Simulation summary

1. W₂CGe (R3m, No. 160): SevenNet-0 (machine-learned potential) formation energy 0.0 eV/atom
2. Ti₂GeAsTe₂ (P4̄m2, No. 115), on the lattice of Ti2SiAsTe2: r²SCAN+D3(BJ) (remark: without LO-TO splitting) highest-frequency Γ mode without LO–TO splitting 313 1/cm
3. Zr2N2O (I4/mmm), -0.8% biaxial strain in the (001) plane: r²SCAN0 theoretical E_gap 3.9 eV
4. LiScPtSn (F4̄3m, No. 216): rMS-RPBEl theoretical E_gap 0.8 eV
5. BaSr₂Ga₄O₉ (R32, No. 155): revM06 theoretical E_gap 5.9 eV
6. TiPt₅P (P4/mmm, No. 123): DFT-LDA formation energy -0.7 eV/atom
7. LaZnAl (Imm2): HSE06 hybrid DFT formation energy -0.5 eV/atom
8. Ga₆Se₅S (P3m1, No. 156): r²SCAN+D3(BJ) cell length a 3.727 Å, c-axis length 23.95 Å, density 4.870 g/cm3, avg. NN distance rNN 2.428 Å, shortest bond length from Ga to its first coordination sphere 2.372 Å, longest Ga bond length in the first coordination shell 2.448 Å